{"compound": "C2/c LaNbO4(110) on P3221 SiO2(01-11)", "method": "r2SCAN+rVV10", "shortest interatomic distance across the interface [angstrom]": 1.58}